First-principles data

DFT-HSE06 gives Tl3PO4 in P63, No. 173 a theoretical electronic band gap of 3.57 eV.
DFT-HSE06 gives BaGe7P10 in P1, No. 1 a theoretical electronic band gap of 1.33 eV.
DFT-HSE06 predicts that AgGe12Si16As3 in P1, No. 1 has a theoretical electronic band gap of 0.45 eV.
r2SCAN+rVV10 gives La12MgNi6 in Im-3, No. 204 a theoretical electronic band gap of 0.00 eV.
rev-vdW-DF2 gives GaSeS in P21/c, No. 14 a theoretical electronic band gap of 0.35 eV.
DFT-HSE06 predicts that NaCrSi2O6 in C2/c has a theoretical electronic band gap of 4.82 eV.
DFT-HSE06 gives scheelite-type NaDyW2O8 in I-4, No. 82 (remark: 4f levels left out) a theoretical electronic band gap of 5.40 eV.
DFT-HSE06 predicts that Er2ZnS4 in Pnma, No. 62 (remark: 4f levels left out) has a theoretical electronic band gap of 3.32 eV.